When Cu2Al2SeS3 (Pm) is calculated with DFT (r2SCAN), the Se–neighbour distance averaged over the 3 closest atoms is 2.369 Å and the S–neighbour distance averaged over the 3 closest atoms is 2.236 Å. When TiHfSe4 (#15) is calculated with r²SCAN+rVV10, the Se–neighbour distance averaged over the 3 closest atoms is 2.612 Å. When K3Rh3Te5Se (Cm) is calculated with hybrid DFT (HSE06), the Se–neighbour distance averaged over the 3 closest atoms is 2.596 Å and the Te–neighbour distance averaged over the 3 closest atoms is 2.672 Å. When Cu2Al2Se3S (Pm) is calculated with DFT (r2SCAN), the Se–neighbour distance averaged over the 3 closest atoms is 2.370 Å and the S–neighbour distance averaged over the 3 closest atoms is 2.237 Å. We ran r²SCAN+rVV10 on SnZrHf2Se2S6 (#8) and found that its Se–neighbour distance averaged over the 3 closest atoms is 2.687 Å and its S–neighbour distance averaged over the 3 closest atoms is 2.563 Å. We ran DFT (r2SCAN) on Ga4SeS3Te2 (Cm) and found that its Se–neighbour distance averaged over the 3 closest atoms is 2.450 Å and its S–neighbour distance averaged over the 3 closest atoms is 2.333 Å. When Ge6SeS5 (Cm) is calculated with r²SCAN+rVV10, the Se–neighbour distance averaged over the 3 closest atoms is 2.537 Å and the S–neighbour distance averaged over the 3 closest atoms is 2.421 Å. We ran rVV10 on Zn3Pb3TeSe5 (#8) and found that its Se–neighbour distance averaged over the 3 closest atoms is 2.595 Å and its Te–neighbour distance averaged over the 3 closest atoms is 3.006 Å. When SnZrHf2Se8 (#12) is calculated with r²SCAN+rVV10, the Se–neighbour distance averaged over the 3 closest atoms is 2.692 Å. When Cu2AgFrTeSe (#12) (2 + 2 superlattice) is calculated with DFT (r2SCAN), the Se–neighbour distance averaged over the 3 closest atoms is 2.363 Å and the Te–neighbour distance averaged over the 3 closest atoms is 2.543 Å. When Pt2Zr2S2Te3Se3 (#8) is calculated with r²SCAN+D3(BJ), the Se–neighbour distance averaged over the 3 closest atoms is 2.619 Å and the Te–neighbour distance averaged over the 3 closest atoms is 2.900 Å. When W2Nb2S4TeSe3 (Pm) is calculated with r²SCAN+rVV10, the Se–neighbour distance averaged over the 3 closest atoms is 2.561 Å and the Te–neighbour distance averaged over the 3 closest atoms is 2.799 Å. We ran r²SCAN+D3(BJ) on Bi4SeS3Te2 (Pm) and found that its Se–neighbour distance averaged over the 3 closest atoms is 2.859 Å and its S–neighbour distance averaged over the 3 closest atoms is 2.751 Å. When W2Te3Se (Cm) is calculated with r²SCAN+rVV10, the Se–neighbour distance averaged over the 3 closest atoms is 2.547 Å and the Te–neighbour distance averaged over the 3 closest atoms is 2.719 Å. We ran r²SCAN+rVV10 on SnZrHf2Se4S4 (#12) and found that its Se–neighbour distance averaged over the 3 closest atoms is 2.679 Å and its S–neighbour distance averaged over the 3 closest atoms is 2.574 Å. We ran rVV10 on Sn4SeS5 (Pm) and found that its Se–neighbour distance averaged over the 3 closest atoms is 2.778 Å and its S–neighbour distance averaged over the 3 closest atoms is 2.737 Å.